Simulation summary

Task: estimate the vdW-DF-cx result for VNbSe4 in P-6m2 (-0.8% biaxial strain in the (0001) plane).
Answer: DOS within ~0.2 eV of E$_F$ 0.616 states/eV per atom, degree of spin polarisation around E$_F$ -12.19 % and largest local magnetic moment (spin contribution) 0.845 μ_B

Task: estimate the PBEsol result for Mn$_2$Sb in P4/nmm (without spin polarization).
Answer: DOS within ~0.2 eV of E$_F$ 1.433 states/eV per atom and energy relative to the FM-initialized state -29.53 meV per Mn atom